Simulation summary

1. Ba2Ca2P2O (space group I4/mmm), using the Ba2Sr2P2O cell parameters: AM05 calculated lowest direct band-gap energy E_dir 0.693 eV
2. AlPO4 (space group Cmcm): GGA-PBEsol Debye temperature derived from elastic moduli 810.1 K; vs observed: AlPO4 (α-quartz type, P3121): Debye temperature = 492.5 K (298 K, from elastic constants, ultrasonic pulse)
3. Mg2CdSnS4 (space group R3m): LDA formation energy from the elements -1.0 eV per atom
4. AlBNP (space group P3m1), -1.5% biaxial strain in the (0001) plane: GGA-PBEsol strain energy per atom 7.310 meV per atom, direction-averaged in-plane stress σip (positive for tension) -6.940 GPa
5. Cs3K2AuSb2 (space group R-3m), +1.2% biaxial strain in the (0001) plane: r²SCAN out-of-plane strain ε⊥ for the (0001) orientation -0.282 %
6. TiPd2O6 (space group P-31m): HSE calculated band gap 2.1 eV
7. Sn2TeSe6 (space group C2/m): HSE me* 0.34 m₀
8. chalcopyrite CdGeP2: HSEsol calculated band gap 1.8 eV; vs observed: band gap = 1.8 eV (0 K)
9. Sc4La3BiO12 (space group P1), under biaxial strain of -2% in the (001) plane: r²SCAN maximum distance from O to its first-shell neighbors 2.456 Å, out-of-plane strain ε⊥ for the (001) orientation 1.451 %
10. Ca2Pt2Ga (space group Immm): HSE Debye temperature derived from elastic moduli 256.2 K
11. Ta2NbNi (space group P4/mmm): vdW-DF3-opt1 atomic volume 16 Å^3/atom
12. TiPt2Se5Te (space group Cm): TPSS (remark: doubtful: the gap is so narrow that the bands may be crossed or inverted) calculated band gap 0.1 eV